DFT results

[r2SCAN ΔSCF on r2SCAN+rVV10 geometries] hydroxylated α-Al2O3(0001), with 15.3 bridging OH per nm², C atom (bonded to 3 H and N; one of 6 alike) of intact adsorbed Ta(NtBu)(NMe2)3, coverage 0.73 per nm² (remark: its lab check passed, but had no case like this): core-level C 1s binding energy (from the vacuum level of the adsorbate-free surface, calibrated to one measured line) = 289.74 eV